DFT results

orthorhombic ordered Hf1.5Ti0.5Pt3 (No. 38) was studied in GGA-PBEsol, where its formation energy per atom equals -1.06 eV/atom.
monoclinic Nb2Ba2O7 (No. 12) was studied in HISS+SOC, where its calculated direct band gap equals 6.605 eV.
Within HSE, the (010) surface of K5AuCl4 (C2/m) (8.9 Å film) is found to have a mean nearest-neighbor separation of 3.087 Å, a distance between the top and bottom atomic planes of the slab of 7.374 Å and a closest atom–atom distance of 3.033 Å.
Within GGA-PBEsol, a (0 0 1) slab of scheelite-type scandium vanadate (d_slab = 10.5 Å) is found to have an electron affinity χ of 5.35 eV.
Within SevenNet-0 (machine-learned potential), a (1 0 0) slab of orthorhombic BiSc5 (No. 65) (d_slab = 6.7 Å) is found to have a surface energy γ of 0.86 J m-2.
Within rMS-RPBEl, a (1 0 0) slab of monoclinic GaZnAg3Mg (No. 11) (d_slab = 14.8 Å) is found to have a workfunction of 3.97 eV.
The (010) surface of Pb3SeTe2 (Pmmn) (6.4 Å film) was studied in SG4, where its electron affinity χ equals 3.22 eV.
Within SG4, cubic Ni4RhW (No. 216) is found to have a density of states within about 0.4 eV of the Fermi energy of 1.067 states/eV per atom.
Heusler AlNi2Ta was studied in GGA-PBEsol, where its density of states within about 0.2 eV of the Fermi energy equals 0.584 states/eV per atom and its ⟨v_F⟩ equals 3.508 10⁵ m/s.
Within PET-MAD-S 1.6 (machine-learned potential), a (11-20) slab of rhombohedral CsAuF6 (cesium hexafluoroaurate) (No. 166) (d_slab = 16.1 Å) is found to have a surface energy γ of 0.09 J m-2.
A neutral Ti vacancy in TiTa2Mo3 (P4/mmm) (24-atom cell, from the pure elements) was studied in GGA-PBEsol, where its E_f equals 4.22 eV.
A neutral Al-on-Ti antisite in Ti2NbRu6Al3 (C2/m) (24-atom cell) was studied in r²SCAN, where its average outward breathing displacement of the defect's nearest neighbours equals -0.022 Å and its maximum change in position of a host atom equals 0.031 Å.
Within HSE, a (110) thin film of AlRh2Nb (thickness ≈ 8 Å, Sn substituted for the outermost Al) is found to have a density of states within about 0.2 eV of the Fermi energy of 0.556 states/eV per atom.
A (10-11) slab of rhombohedral NaMnCl3 (sodium manganese trichloride) (No. 148) (d_slab = 10.8 Å) was studied in GGA-PBEsol, where its net magnetization equals 1.00 Bohr magnetons per atom.
Ag_Rh× in tetragonal Zn3AgRh2 (No. 123) (supercell size: 24 atoms, reference: pure elements) was studied in r²SCAN, where its E_f equals 0.82 eV.
triclinic BiSb3P4S4 (No. 1) was studied in MACE-MPA-0+D3(BJ) (machine-learned potential) (remark: doubtful: it relaxed to a cell whose proportions differ from the given one's by over 8%), where its B_0 equals 23 GPa.
Within SCAN, Ti8C4N3O (R-3m) is found to have a density of states within about 0.4 eV of the Fermi energy of 0.326 states/eV per atom.
Within LDA, a (11-20) slab of rhombohedral Ga2Zn2Ca2Sr (No. 166) (d_slab = 4.5 Å) (remark: doubtful) is found to have a workfunction of 2.44 eV.
Within r2SCAN-L, Ge substituting for Al in VAl12 (Im-3) (1 in 24) is found to have a density of states within about 0.4 eV of the Fermi energy of 0.477 states/eV per atom.
monoclinic Ni3BaP2 (No. 12) was studied in GGA-PBEsol, where its B_0 equals 93 GPa.
Within LAK, the (001) surface of MgCuP (P4/nmm) (18.3 Å film) is found to have an electron affinity χ of 2.40 eV.
Within PBEsol+D3(BJ), V_S× (site 4 of 4) in orthorhombic ordered In1.5Ga1.5S4 (No. 44) (supercell size: 28 atoms, reference: pure elements) (remark: doubtful: it includes the strain energy of another functional's geometry) is found to have an E_f of 2.23 eV.
The (100) surface of Pb5Se2Te3 (I4/mmm) (8.9 Å film) was studied in LDA, where its electron affinity χ equals 4.30 eV.
V_Si× in tetragonal FeRuCaSi2 (No. 119) (supercell size: 25 atoms, reference: pure elements) was studied in HSE (remark: doubtful: it includes the strain energy of another functional's geometry), where its E_f equals -1.53 eV.
Within HSE, a (110) thin film of ZnIrMg (thickness ≈ 9 Å, In substituted for the outermost Mg) is found to have a calculated band gap of 0.00 eV.
A (11-20) slab of hexagonal LaSeF (lanthanum fluoride selenide) (No. 194) (d_slab = 8.4 Å) was studied in PET-OMAD-S (machine-learned potential), where its surface energy γ equals 0.35 J m-2.
Pt_Mn in Heusler SnCo2Mn (1 out of 8) was studied in GGA-PBEsol (remark: doubtful: the average over energy may be far from the value at the Fermi level itself, and can even change the other way), where its density of states within about 0.4 eV of the Fermi energy equals 0.476 states/eV per atom and its degree of spin polarisation around E_F equals 22.60 %.
Cu_Zn in rhombohedral Al2ZnAu4La (No. 166) (1 out of 4) was studied in MACE-MPA-0 (machine-learned potential), where its substitution energy equals 0.24 eV.
A neutral C vacancy (site 2 of 2) in Ta3Nb2VC6 (C2/m) (36-atom cell) was studied in r²SCAN, where its average outward breathing displacement of the defect's nearest neighbours equals 0.109 Å and its maximum change in position of a host atom equals 0.198 Å.
Within HSE03, orthorhombic CuNiCoAl (No. 47) is found to have a density of states within about 0.4 eV of the Fermi energy of 0.355 states/eV per atom, a degree of spin polarisation around E_F of -7.53 % and a largest on-site spin moment of 1.884 μB.
Within GGA-PBEsol, Fe_Co in tetragonal CoRu5NbTa (No. 123) (1 out of 4) is found to have a density of states within about 0.4 eV of the Fermi energy of 1.108 states/eV per atom, a degree of spin polarisation around E_F of -0.96 % and a largest on-site spin moment of 1.796 μB.
orthorhombic Al6Cu2RuW (No. 38) was studied in GGA-PBEsol, where its Debye temperature (elastic) equals 391.7 K.